Simulation summary

In₂Ga₂Se₃Te (R3m), selenium-site arsenic (site 1 of 3), on 1 of 12 sublattice sites | r2SCAN+D3(BJ) | lattice parameter a: 3.949 Å | unit-cell parameter c: 49.75 Å | ⟨d⟩ from the doped site to its 3 NNs: 2.445 Å | per-atom volume change ΔV/V0: -1.204 %
LaCrAsS (P4/nmm) | PBEsol | lattice parameter a: 4.529 Å | unit-cell parameter c: 8.504 Å
Cu4ICl3 (R3m), S substituting for I, under -1% of biaxial strain in the (111) plane (on the ordered crystal's own axes), 1 in 4 | PBEsol | lattice parameter a: 7.671 Å | unit-cell parameter c: 9.367 Å | ⟨d⟩ from the doped site to its 4 NNs: 2.152 Å | per-atom volume change ΔV/V0: -1.663 %
Li2InAlSe4 (I-4), Hg substituting for Al, 1 in 4 | PBEsol | lattice parameter a: 5.863 Å | unit-cell parameter c: 11.53 Å | ⟨d⟩ from the doped site to its 4 NNs: 2.638 Å | per-atom volume change ΔV/V0: 1.152 %
ordered Sn₀.₅Ge₀.₅Se (Pmc2₁), tin-site antimony, 25% Sb-doped, at a (001) biaxial strain of -0.5% (ordered structure's axes) | rev-vdW-DF2 | lattice parameter a: 4.012 Å | unit-cell edge length b: 4.424 Å | unit-cell parameter c: 11.33 Å | ⟨d⟩ from the doped site to its 3 NNs: 2.884 Å | per-atom volume change ΔV/V0: -0.263 %
W₃Mo₄ (R3m), tungsten-site tantalum (next to 4 Mo and 4 W), on 1 of 12 sublattice sites | PBEsol | lattice parameter a: 4.447 Å | unit-cell parameter c: 19.00 Å | ⟨d⟩ from the doped site to its 8 NNs: 2.737 Å | per-atom volume change ΔV/V0: 0.337 %
ordered InAs₀.₅Sb₀.₅ (Pmn2₁) | PBE | lattice parameter a: 4.542 Å | unit-cell edge length b: 9.099 Å | unit-cell parameter c: 6.380 Å | mass density: 5.370 g/cm^3 | mean nearest-neighbour distance: 2.725 Å | average distance from As to its 4 nearest neighbors: 2.704 Å
monoclinic ZrO2 (P21/c), P substituting for O (3-fold site), 1 in 16 | PBEsol | lattice parameter a: 5.181 Å | unit-cell edge length b: 5.331 Å | unit-cell parameter c: 5.222 Å | ⟨d⟩ from the doped site to its 3 NNs: 2.529 Å | per-atom volume change ΔV/V0: 1.830 %
Ga₃PAsSb (P3m1) | PBEsol | lattice parameter a: 4.059 Å | unit-cell parameter c: 9.969 Å
SiGe (Cm), Ga substituting for Si (site 2 of 4), 1 in 16 | PBEsol | lattice parameter a: 13.05 Å | unit-cell edge length b: 3.934 Å | unit-cell parameter c: 6.815 Å | ⟨d⟩ from the doped site to its 4 NNs: 2.431 Å | per-atom volume change ΔV/V0: 0.499 %
Zr₅Ge₃ (P6₃/mcm), germanium-site gallium, 16.7% Ga-doped | PBE | lattice parameter a: 8.092 Å | unit-cell parameter c: 5.638 Å | ⟨d⟩ from the doped site to its 11 NNs: 2.973 Å | per-atom volume change ΔV/V0: 0.443 %
spinel CdCr2S4 (Fd-3m), Co substituting for Cr, 12.5% Co | PBEsol | lattice parameter a: 10.10 Å | ⟨d⟩ from the doped site to its 6 NNs: 2.276 Å | per-atom volume change ΔV/V0: -1.533 %